Simulation summary

Formula	Symmetry	Theory	Average volume per atom [Å3/atom]
W4NiIr3	Amm2, No. 38	DFT-r2SCAN	14.5